Computed values

According to r2SCAN+SOC, HgGeTe in P3m1 has a mean density of states in a window of roughly ±0.4 eV centred on EF of 0.162 states/eV per atom.
According to GGA-PBEsol, intermetallic BaMgGa4 in P6/mmm has a ΔHf of -0.36 eV atom⁻¹.
According to HSE06 hybrid DFT, Ge5Si2 in R3m has a theoretical largest energy gap near the Fermi level of 0.972 eV and a theoretical gap between the highest occupied and lowest unoccupied levels of 0.972 eV.
At the r2SCAN+D3(BJ) level, S substituting for Te (site 1 of 3) in ZrTe3 in P21/m (1 in 24) shows a substitutional energy of -0.73 eV.
According to HSEsol, Zn substituting for Fe (site 3 of 3) in Ba3TiFe2O9 in P-3m1 (1 in 4) (remark: doubtful) has a theoretical largest energy gap near the Fermi level of 1.601 eV and a theoretical gap between the highest occupied and lowest unoccupied levels of 1.601 eV.
According to GGA-PBEsol, a neutral Au-on-Al antisite in Hf3Au2CuAl3 in P31m (27-atom cell, from the pure elements) has an E_f of -0.23 eV.
At the DFT-LDA level, Se36S17I in C2 (remark: doubtful: the moment doesn't fit the electron count, so bands are partly filled on this k-mesh) shows a maximum spin magnetic moment on a single atom of 0.138 μ_B.
According to GGA-PBEsol, a (100) film of W5Mo4 (about 9 Å thick) has a theoretical energy gap of 0.00 eV.
At the HSE06 hybrid DFT level, AlNbO4 (aluminium niobate) in P2_12_12 shows an a-axis lattice constant of 4.492 angstrom, a length of lattice vector b of 4.928 angstrom, a c-axis lattice parameter of 5.469 angstrom, a ρ of 5.044 g/cc, a mean nearest-neighbour (NN) spacing of 1.912 angstrom and a smallest interatomic separation of 1.872 angstrom.
At the HSE06 hybrid DFT level, the (10-10) intermetallic MoPt5 surface in P-62m (film thickness 12.4 Å) (remark: doubtful: it includes the strain energy of another functional's geometry) shows a surface formation energy of 2.08 J/m2.
At the GGA-PBEsol level, strontium rhenium oxide (SrReO3) in C2/m shows an isotropic shear modulus μ (Hill approximation) of 40.60 GPa, an E_VRH of 106.5 GPa, a polycrystalline Poisson's ratio ν (Hill average) of 0.312, a polycrystalline longitudinal sound velocity of 4.576 km s⁻¹ and a S-wave velocity of the polycrystalline material of 2.392 km s⁻¹.
At the DFT-LDA level, a (110) slab of yttrium neptunium antimonide (YNpSb2) in P4/mmm (film thickness 6.1 Å) shows a mean density of states in a window of roughly ±0.2 eV centred on EF of 2.659 states/eV per atom, an electron spin polarization in an energy window around EF of 96.08 % and a maximum spin magnetic moment on a single atom of 3.807 μ_B.
According to optB88-vdW, strontium lead tin oxide (SrPbSn2O6) in I-42m has a directional harmonic mean hole mass ⟨1/mh*⟩⁻¹ of 1.536 m_0 and a Γ-point frequency of the computational cell's topmost phonon branch of 684.6 cm^-1.
According to r2SCAN meta-GGA, cesium rubidium gold antimonide (Cs3Rb2AuSb2) in R-3m has a volume of 43.5 Å^3/atom.
At the HISS level, a (101) slab of strontium palladium silicide (SrPd4Si4) in I4/m (film thickness 8.0 Å) shows a mean density of states in a window of roughly ±0.2 eV centred on EF of 0.243 states/eV per atom.
At the HSE06+D3(BJ) level, a neutral S vacancy defect in PtTiSTe3 in P3m1 (24-atom supercell) shows a mean density of states in a window of roughly ±0.4 eV centred on EF of 0.253 states/eV per atom, an electron spin polarization in an energy window around EF of 33.32 %, a net spin magnetic moment per cell of 2.63 μ_B and a maximum spin magnetic moment on a single atom of 0.840 μ_B.
According to HSE06 hybrid DFT, a Si substitutional on As in francium potassium arsenide (FrK2As) in Fm-3m (substitution level 1/8) has a net spin magnetic moment per cell of 1 μ_B and a maximum spin magnetic moment on a single atom of 0.169 μ_B.
At the PET-MAD-S 1.6+D3(BJ) (machine-learned potential) level, Sb6S4Te5 in Cm shows a B0 of 28 GPa.
At the OFR2 level, a neutral As vacancy defect in TiBaAs2O8 in P-3 (36-atom supercell) shows a theoretical largest energy gap near the Fermi level of 1.295 eV and a theoretical gap between the highest occupied and lowest unoccupied levels of 1.295 eV.
At the PET-OMat-S (machine-learned potential) level, an I substitutional on Te (site 3 of 5) in Sn2Pb4STe5 in P3m1 (substitution level 1/20) shows a substitutional energy of -0.23 eV.
At the GGA-PBEsol level, intermetallic HfZr3Nb in P-1 shows a θD^el of 223.2 K.
At the r2SCAN meta-GGA level, intermetallic Ba2CaAu in R3m shows an a-axis lattice constant of 4.511 angstrom, a c-axis lattice parameter of 32.62 angstrom, a ρ of 4.435 g/cc, a mean nearest-neighbour (NN) spacing of 3.384 angstrom and a smallest interatomic separation of 2.979 angstrom.
At the HISS level, a (10-10) slab of lanthanum aluminum telluride (La6AlTe2) in P-62m (film thickness 14.9 Å) shows a theoretical energy gap of 0.00 eV.
At the GGA-PBEsol level, an In substitutional on Ga (next to 1 As and 3 P) in Ga3P2As in P6_3mc (substitution level 1/24) shows a substitutional energy of 0.47 eV.